First-principles data

1. B at the Σ5 (310)[001] symmetric tilt grain boundary in fcc Ir, 1.07 solute atoms per nm²: RPBE (remark: the same calculation in r2SCAN missed its lab check) min. E_seg, E(most stable segregation site) − E(most stable site in bulk Ir) -1.60 eV